| formula | space group | method | N(E) within ~0.2 eV of EF [states/eV per atom] | Fermi velocity averaged over the Fermi surface [10⁵ m/s] |
|---|---|---|---|---|
| NbCu3 | Fm-3m, No. 225 | vdW-DF2 | 0.351 | 4.136 |